Mo(110)-(2×1) with 0.5 ML of O in threefold hollow sites, surface Mo atom (bonded to 2 O and 10 Mo, and to Cl of the adsorbate; 1.1 Å below the adsorbate-free surface's top heavy atom) beside reacted Si(nPr)Cl3 (split into C3H7Cl2Si (on O) and Cl (on Mo)), areal coverage of 0.89 per square nanometer by r2SCAN+rVV10 (remark: other products may be lower) -> distance from Mo to its nearest bonded O neighbour 2.04 angstrom, maximum bond distance r_max(Mo–O) 2.26 angstrom, shortest Mo–Mo bond length 2.68 angstrom, maximum Mo–Mo bond length 3.17 angstrom, d(Mo–Cl_ads) 2.56 angstrom